When a two-dimensional crystal of α-PbO (3 layers thick) is calculated with LDA, the E_vac − E_CBM is 2.8 eV. We ran LDA on a two-dimensional crystal of Sn3S2Se4 (#146) (2 layers thick) (remark: doubtful) and found that its E_vac − E_CBM is 5.9 eV. We ran PBEsol+D3 on GaAlN2(11-20) surface (#156) (film 6.3 angstroms in thickness) and found that its E_vac − E_CBM is 3.5 eV. When wurtzite CdS(10-10) surface (#186) (film 14.3 angstroms in thickness) is calculated with PBE, the E_vac − E_CBM is 4.5 eV. Experiment gives CdS (P63mc) an electron affinity of 4.5 eV (approximate value). When the (10-10) surface of 4H-SiC (P63mc) (8.0 Å film, hydrogen-capped) is calculated with PBE, the E_vac − E_CBM is 2.3 eV. When a two-dimensional crystal of InGa2AlS6 (#8) (1 monolayer) is calculated with vdW-DF2 (remark: doubtful), the E_vac − E_CBM is 5.3 eV. We ran HSE06 on the (110) surface of PbTe (Fm-3m) (4.5 Å film) and found that its E_vac − E_CBM is 3.3 eV. Experimentally, PbTe (Fm-3m) has an electron affinity of 4.6 eV. We ran HSE03 on chalcopyrite ZnGeP2(110) surface (film 3.9 angstroms in thickness) and found that its E_vac − E_CBM is 4.2 eV. As measured, ZnGeP2 (I-42d) has an electron affinity of 3.58 eV.